Computed values

Sc3Pd2NiSn3 [P31m] by DFT-LDA -> electronic density of states near the Fermi level (within about 0.4 eV) 0.411 states/eV per atom
Hf3Fe8Ga [Cm], V_Hf^0 center (next to 12 Fe, 3 Ga and 1 Hf), 36-atom cell, from the pure elements by MACE-MPA-0 (machine-learned potential) -> formation energy 3.68 eV
HfNbSn2S8 [P3m1], Br_S center (site 7 of 8), 1 in 24 by HSE06+D3(BJ) (remark: doubtful: the cells may differ in a second way, such as a distortion that only some of them made, so their differences needn't come from the stated change) -> electronic density of states near the Fermi level (within about 0.4 eV) 0.227 states/eV per atom
(110) EuHg surface [Pm-3m], 5.4 Å film by PBEsol+SOC -> highest spin moment of any atom 6.611 μ_B, maximum on-site orbital magnetic moment (absolute value) 0.229 μ_B
TiNi3Zn2 [P-3m1] by r2SCAN meta-GGA -> E_f -0.34 eV/atom
TiTaGe [P31m], Nb_Ti center, 1 in 9 by AM05 -> electronic density of states near the Fermi level (within about 0.4 eV) 0.815 states/eV per atom
Ba2SrGa [P4/mmm] by GGA-PBEsol -> mean atomic volume 43.3 Å³ per atom
ordered Ca2Co2Si0.5Ge0.5N [C2/m] by r2SCAN meta-GGA -> mean bond length at the Ge site for 4-fold coordination 2.318 angstrom, mean bond length at the Si site for 4-fold coordination 2.253 angstrom
(0001) TaZn3 surface [P6_3/mmc], 11.1 Å film by SevenNet-l3i5 (machine-learned potential) -> surface energy per unit area 1.22 J m-2
CsLiFeS2 [Cmme], P_S center, 1 in 12 by DFT-LDA (remark: doubtful: the moment doesn't fit the electron count, so bands are partly filled on this k-mesh) -> total magnetic moment per cell 22.43 μ_B, highest spin moment of any atom 3.209 μ_B
Ga3Bi [P63/mmc], (0001) surface, 6.9 Å film by r2SCAN meta-GGA -> surface energy per unit area 0.43 J m-2
Ba6HfO8 [Fm-3m] by DFT-LDA -> computed widest gap in the density of states around E_F 2.319 eV, computed highest occupied to lowest unoccupied eigenvalue gap 2.319 eV
Sc4FeCu3 [Pmmm] by N12 -> computed energy gap 0.00 eV
(11-20) CdInSbSe surface [R3m], 6.7 Å film by GGA-PBEsol -> surface energy per unit area 0.37 J m-2
Sr3LiAu2Sn3 [R32] by GGA-PBEsol -> electronic density of states near the Fermi level (within about 0.4 eV) 0.338 states/eV per atom, highest zone-center phonon frequency of the computed cell 370.2 cm⁻¹
AgHg2InS4 [Cm], (010) surface, 6.2 Å film by HSE06 hybrid DFT -> computed lowest direct band-gap energy E_dir 2.326 eV
MnGe2 [Fmmm] by r2SCAN meta-GGA (remark: doubtful) -> mean atomic volume 15.6 Å³ per atom
Zr6C2N, (101) film, about 10 Å thick ({301} on the underlying tetragonal axes), with Ge for the outermost C by GGA-PBEsol -> work function 4.65 eV
(10-11) LaC8 surface [P6/mmm], 12.7 Å film by r2SCAN meta-GGA -> surface energy per unit area 1.43 J m-2
Al7As5Sb2 [Cm], V_As^0 center (site 3 of 3), 28-atom cell by MGGAC -> computed highest occupied to lowest unoccupied eigenvalue gap 0.000 eV
Fe2Ir2Rh2Pt3 [Cm] by GGA-PBEsol (remark: not the ground state) -> ρ_calc 17.29 g/cm^3, average nearest-neighbour interatomic distance 2.640 angstrom, unit-cell parameter a 8.438 angstrom, b 3.828 angstrom, c 8.047 angstrom, lattice parameter β (conventional cell) 107.9 degrees
Ba2NCl [R-3m], S_Cl center, 1 in 7 by r2SCAN+D3(BJ) -> total magnetic moment per cell 1 μ_B, highest spin moment of any atom 0.146 μ_B
ordered Ga2.5Al1.5N3P [Cm], B_Al center (site 3 of 3), 1 in 6 by r2SCAN meta-GGA -> energy of substitution 2.71 eV
BaBPO5 [P3121], N substituting for O (next to 1 B and 1 P), 1 in 15 by HSE12 -> computed widest gap in the density of states around E_F 4.601 eV, computed highest occupied to lowest unoccupied eigenvalue gap 3.461 eV, total magnetic moment per cell 1 μ_B, highest spin moment of any atom 0.560 μ_B
Pd2Zn3Al2 [C2/m] by vdW-DF-cx -> electronic density of states near the Fermi level (within about 0.2 eV) 0.190 states/eV per atom
Mg2AgInSe4 [I-42m] by HSE06 hybrid DFT -> E_f -0.99 eV/atom
La6In2NO [Fm-3m], Sn substituting for In, 1 in 8 by OFR2 (remark: doubtful) -> electronic density of states near the Fermi level (within about 0.4 eV) 0.569 states/eV per atom
V2CdBr6 [C2/m] by rev-vdW-DF2 -> E_f -1.06 eV/atom
Mg2Sn5 [P4/mbm], (100) surface, 5.2 Å film by GGA-PBEsol -> work function 4.16 eV
TaRh [P4/nmm] by PBEsol+SOC -> electronic density of states near the Fermi level (within about 0.2 eV) 0.881 states/eV per atom
YScIn2N4 [P2/m], Pb substituting for Sc, 1 in 4 by DD-r2SCANH (remark: doubtful: a missing or small moment may come from starting with too little spin, or none) -> computed widest gap in the density of states around E_F 1.452 eV, computed highest occupied to lowest unoccupied eigenvalue gap 0.000 eV, total magnetic moment per cell 0.000 μ_B, highest spin moment of any atom 0.000 μ_B
Y3Cu2Au [P4/mmm] by GGA-PBEsol -> mean atomic volume 20.9 Å³ per atom